DFT results

Ag$_{13}$Zn$_3$ (Amm2)
functional: r²SCAN
orbital-resolved DOS at E$_F$ for Ag 4d (eV⁻¹ per Ag atom): 0.041
orbital-resolved DOS at E$_F$ for Zn 3d (eV⁻¹ per Zn atom): 0.004

Sr$_6$PdAu$_5$ (Cmmm)
functional: r²SCAN
orbital-resolved DOS at E$_F$ for Sr 4d (eV⁻¹ per Sr atom): 0.81
orbital-resolved DOS at E$_F$ for Pd 4d (eV⁻¹ per Pd atom): 0.11
orbital-resolved DOS at E$_F$ for Au 5d (eV⁻¹ per Au atom): 0.044

Sc$_2$MgS (R3m)
functional: r²SCAN
orbital-resolved DOS at E$_F$ for Sc 3d (eV⁻¹ per Sc atom): 1.11
orbital-resolved DOS at E$_F$ for S 3p (eV⁻¹ per S atom): 0.062

Mn$_2$Pd$_2$Pt (Immm)
functional: r²SCAN
orbital-resolved DOS at E$_F$ for Mn 3d (eV⁻¹ per Mn atom): 0.23
orbital-resolved DOS at E$_F$ for Pd 4d (eV⁻¹ per Pd atom): 0.29
orbital-resolved DOS at E$_F$ for Pt 5d (eV⁻¹ per Pt atom): 0.20

HoReB$_4$ (Pbam)
functional: r²SCAN
orbital-resolved DOS at E$_F$ for Ho 5d (eV⁻¹ per Ho atom): 0.25
orbital-resolved DOS at E$_F$ for Re 5d (eV⁻¹ per Re atom): 0.88
orbital-resolved DOS at E$_F$ for B 2p (eV⁻¹ per B atom): 0.084

YZn$_2$Ga (P6$_3$/mmc)
functional: r²SCAN
orbital-resolved DOS at E$_F$ for Y 4d (eV⁻¹ per Y atom): 0.26
orbital-resolved DOS at E$_F$ for Zn 3d (eV⁻¹ per Zn atom): 0.005
orbital-resolved DOS at E$_F$ for Ga 4s (eV⁻¹ per Ga atom): 0.053
orbital-resolved DOS at E$_F$ for Ga 4p (eV⁻¹ per Ga atom): 0.072

Sr$_2$Ag$_3$Zn$_5$ (P-4m2)
functional: r²SCAN
orbital-resolved DOS at E$_F$ for Sr 4d (eV⁻¹ per Sr atom): 0.75
orbital-resolved DOS at E$_F$ for Ag 4d (eV⁻¹ per Ag atom): 0.033
orbital-resolved DOS at E$_F$ for Zn 3d (eV⁻¹ per Zn atom): 0.006

Mg3NiRh2Zn3 (P-62m)
functional: r²SCAN
orbital-resolved DOS at E$_F$ for Ni 3d (eV⁻¹ per Ni atom): 0.54
orbital-resolved DOS at E$_F$ for Rh 4d (eV⁻¹ per Rh atom): 0.34
orbital-resolved DOS at E$_F$ for Zn 3d (eV⁻¹ per Zn atom): 0.008

Co7Ni3 (Amm2)
functional: r²SCAN
orbital-resolved DOS at E$_F$ for Co 3d (eV⁻¹ per Co atom): 0.68
orbital-resolved DOS at E$_F$ for Ni 3d (eV⁻¹ per Ni atom): 0.59

Zr2VCo2 (Immm)
functional: r²SCAN
orbital-resolved DOS at E$_F$ for Zr 4d (eV⁻¹ per Zr atom): 0.80
orbital-resolved DOS at E$_F$ for V 3d (eV⁻¹ per V atom): 0.96
orbital-resolved DOS at E$_F$ for Co 3d (eV⁻¹ per Co atom): 0.50

SrPd$_2$As$_2$ (I4/mmm)
functional: r²SCAN
orbital-resolved DOS at E$_F$ for Sr 4d (eV⁻¹ per Sr atom): 0.22
orbital-resolved DOS at E$_F$ for Pd 4d (eV⁻¹ per Pd atom): 0.28
orbital-resolved DOS at E$_F$ for As 4s (eV⁻¹ per As atom): 0.043
orbital-resolved DOS at E$_F$ for As 4p (eV⁻¹ per As atom): 0.45

Ba$_4$CuAu$_3$ (Pmm2)
functional: r²SCAN
orbital-resolved DOS at E$_F$ for Ba 5d (eV⁻¹ per Ba atom): 0.94
orbital-resolved DOS at E$_F$ for Cu 3d (eV⁻¹ per Cu atom): 0.053
orbital-resolved DOS at E$_F$ for Au 5d (eV⁻¹ per Au atom): 0.041

La2PdSn4 (Amm2)
functional: r²SCAN
orbital-resolved DOS at E$_F$ for La 5d (eV⁻¹ per La atom): 0.50
orbital-resolved DOS at E$_F$ for La 4f (eV⁻¹ per La atom): 0.082
orbital-resolved DOS at E$_F$ for Pd 4d (eV⁻¹ per Pd atom): 0.19
orbital-resolved DOS at E$_F$ for Sn 5s (eV⁻¹ per Sn atom): 0.033
orbital-resolved DOS at E$_F$ for Sn 5p (eV⁻¹ per Sn atom): 0.29

Y$_2$AlSn$_2$ (Immm)
functional: r²SCAN
orbital-resolved DOS at E$_F$ for Y 4d (eV⁻¹ per Y atom): 0.79
orbital-resolved DOS at E$_F$ for Al 3p (eV⁻¹ per Al atom): 0.21
orbital-resolved DOS at E$_F$ for Sn 5s (eV⁻¹ per Sn atom): 0.020
orbital-resolved DOS at E$_F$ for Sn 5p (eV⁻¹ per Sn atom): 0.22

NbW2Mo (F-43m)
functional: r²SCAN
orbital-resolved DOS at E$_F$ for Nb 4d (eV⁻¹ per Nb atom): 0.26
orbital-resolved DOS at E$_F$ for W 5d (eV⁻¹ per W atom): 0.36
orbital-resolved DOS at E$_F$ for Mo 4d (eV⁻¹ per Mo atom): 0.46

Hg$_4$CdF$_{12}$ (I4/mmm)
functional: r²SCAN
orbital-resolved DOS at E$_F$ for Hg 5d (eV⁻¹ per Hg atom): 0.46
orbital-resolved DOS at E$_F$ for Cd 4d (eV⁻¹ per Cd atom): 0.003
orbital-resolved DOS at E$_F$ for F 2p (eV⁻¹ per F atom): 0.28

Sc$_5$TaIr$_6$ (Immm)
functional: r²SCAN
orbital-resolved DOS at E$_F$ for Sc 3d (eV⁻¹ per Sc atom): 0.21
orbital-resolved DOS at E$_F$ for Ta 5d (eV⁻¹ per Ta atom): 0.41
orbital-resolved DOS at E$_F$ for Ir 5d (eV⁻¹ per Ir atom): 0.20

Mo$_2$RhIr (Pmm2)
functional: r²SCAN
orbital-resolved DOS at E$_F$ for Mo 4d (eV⁻¹ per Mo atom): 0.77
orbital-resolved DOS at E$_F$ for Rh 4d (eV⁻¹ per Rh atom): 0.45
orbital-resolved DOS at E$_F$ for Ir 5d (eV⁻¹ per Ir atom): 0.42

Ca$_2$MgPd$_5$Zn$_2$ (P4/mbm)
functional: r²SCAN
orbital-resolved DOS at E$_F$ for Ca 3d (eV⁻¹ per Ca atom): 0.39
orbital-resolved DOS at E$_F$ for Pd 4d (eV⁻¹ per Pd atom): 0.17
orbital-resolved DOS at E$_F$ for Zn 3d (eV⁻¹ per Zn atom): 0.007

Hf$_2$TiNi$_2$Pd$_2$As$_4$ (Pm)
functional: r²SCAN
orbital-resolved DOS at E$_F$ for Hf 5d (eV⁻¹ per Hf atom): 0.18
orbital-resolved DOS at E$_F$ for Ti 3d (eV⁻¹ per Ti atom): 0.39
orbital-resolved DOS at E$_F$ for Ni 3d (eV⁻¹ per Ni atom): 0.16
orbital-resolved DOS at E$_F$ for Pd 4d (eV⁻¹ per Pd atom): 0.072
orbital-resolved DOS at E$_F$ for As 4s (eV⁻¹ per As atom): 0.005
orbital-resolved DOS at E$_F$ for As 4p (eV⁻¹ per As atom): 0.067

Y$_2$Pd$_3$Au$_2$ (C2/m)
functional: r²SCAN
orbital-resolved DOS at E$_F$ for Y 4d (eV⁻¹ per Y atom): 0.56
orbital-resolved DOS at E$_F$ for Pd 4d (eV⁻¹ per Pd atom): 0.099
orbital-resolved DOS at E$_F$ for Au 5d (eV⁻¹ per Au atom): 0.034

NiRh$_8$ (I4/mmm)
functional: r²SCAN
orbital-resolved DOS at E$_F$ for Ni 3d (eV⁻¹ per Ni atom): 0.98
orbital-resolved DOS at E$_F$ for Rh 4d (eV⁻¹ per Rh atom): 1.34

TiMn$_2$P$_{12}$ (C2/c)
functional: r²SCAN
orbital-resolved DOS at E$_F$ for Ti 3d (eV⁻¹ per Ti atom): 0.94
orbital-resolved DOS at E$_F$ for Mn 3d (eV⁻¹ per Mn atom): 0.16
orbital-resolved DOS at E$_F$ for P 3p (eV⁻¹ per P atom): 0.030

Sr$_3$Ir$_7$Ga$_2$ (R-3m)
functional: r²SCAN
orbital-resolved DOS at E$_F$ for Sr 4d (eV⁻¹ per Sr atom): 0.15
orbital-resolved DOS at E$_F$ for Ir 5d (eV⁻¹ per Ir atom): 0.53
orbital-resolved DOS at E$_F$ for Ga 4s (eV⁻¹ per Ga atom): 0.027
orbital-resolved DOS at E$_F$ for Ga 4p (eV⁻¹ per Ga atom): 0.15

IrBi2 (Pnnm)
functional: r²SCAN+rVV10
orbital-resolved DOS at E$_F$ for Ir 5d (eV⁻¹ per Ir atom): 0.32
orbital-resolved DOS at E$_F$ for Bi 6s (eV⁻¹ per Bi atom): 0.019
orbital-resolved DOS at E$_F$ for Bi 6p (eV⁻¹ per Bi atom): 0.33

MnZn2 (I4/mmm)
functional: r²SCAN
orbital-resolved DOS at E$_F$ for Mn 3d (eV⁻¹ per Mn atom): 0.52
orbital-resolved DOS at E$_F$ for Zn 3d (eV⁻¹ per Zn atom): 0.009

CoRh$_2$Ge$_4$ (C2/m)
functional: r²SCAN
orbital-resolved DOS at E$_F$ for Co 3d (eV⁻¹ per Co atom): 0.49
orbital-resolved DOS at E$_F$ for Rh 4d (eV⁻¹ per Rh atom): 0.43
orbital-resolved DOS at E$_F$ for Ge 4s (eV⁻¹ per Ge atom): 0.030
orbital-resolved DOS at E$_F$ for Ge 4p (eV⁻¹ per Ge atom): 0.24

Sr$_3$Fe$_2$GaO$_9$ (P-3m1)
functional: r²SCAN+U
orbital-resolved DOS at E$_F$ for Sr 4d (eV⁻¹ per Sr atom): 0.010
orbital-resolved DOS at E$_F$ for Fe 3d (eV⁻¹ per Fe atom): 0.17
orbital-resolved DOS at E$_F$ for Ga 4s (eV⁻¹ per Ga atom): 0.006
orbital-resolved DOS at E$_F$ for Ga 4p (eV⁻¹ per Ga atom): 0.021
orbital-resolved DOS at E$_F$ for O 2p (eV⁻¹ per O atom): 0.36

La$_2$Mn$_2$Ge$_2$N (C2/m)
functional: r²SCAN
orbital-resolved DOS at E$_F$ for La 5d (eV⁻¹ per La atom): 0.30
orbital-resolved DOS at E$_F$ for La 4f (eV⁻¹ per La atom): 0.037
orbital-resolved DOS at E$_F$ for Mn 3d (eV⁻¹ per Mn atom): 0.27
orbital-resolved DOS at E$_F$ for Ge 4s (eV⁻¹ per Ge atom): 0.010
orbital-resolved DOS at E$_F$ for Ge 4p (eV⁻¹ per Ge atom): 0.14
orbital-resolved DOS at E$_F$ for N 2p (eV⁻¹ per N atom): 0.047

La$_4$BiAsTe$_2$ (P2/m)
functional: r²SCAN+rVV10
orbital-resolved DOS at E$_F$ for Te 5s (eV⁻¹ per Te atom): 0.003
orbital-resolved DOS at E$_F$ for Te 5p (eV⁻¹ per Te atom): 0.069

Nb6InSn (Pm-3)
functional: r²SCAN
orbital-resolved DOS at E$_F$ for Nb 4d (eV⁻¹ per Nb atom): 1.66
orbital-resolved DOS at E$_F$ for In 5s (eV⁻¹ per In atom): 0.035
orbital-resolved DOS at E$_F$ for In 5p (eV⁻¹ per In atom): 0.52
orbital-resolved DOS at E$_F$ for Sn 5s (eV⁻¹ per Sn atom): 0.039
orbital-resolved DOS at E$_F$ for Sn 5p (eV⁻¹ per Sn atom): 0.38

Mg$_2$RuRhAs$_2$ (Ibam)
functional: r²SCAN
orbital-resolved DOS at E$_F$ for Ru 4d (eV⁻¹ per Ru atom): 0.84
orbital-resolved DOS at E$_F$ for Rh 4d (eV⁻¹ per Rh atom): 0.40
orbital-resolved DOS at E$_F$ for As 4s (eV⁻¹ per As atom): 0.039
orbital-resolved DOS at E$_F$ for As 4p (eV⁻¹ per As atom): 0.36